DFT results

orthorhombic Sc2Zr3N4 in Immm, orthorhombic by DFT (r2SCAN) => bulk modulus B 203 GPa
tetragonal RbBaAg2Te4(116) in I4mm, tetragonal by DFT (r2SCAN) => E_surf 0.34 J m-2
Sr3Au11 in Immm by r2SCAN+rVV10 => magnetic moment 0.00 μB/atom
Ti2P5O16 in P2/c by DFT (r2SCAN) (remark: the magnetic order is undecided) => highest magnetic moment on any atom 0.37 μB, magnetic polarization J 0.04 T, energetic preference for ferromagnetism over the lowest-lying alternative ordering 0.0 meV per magnetic atom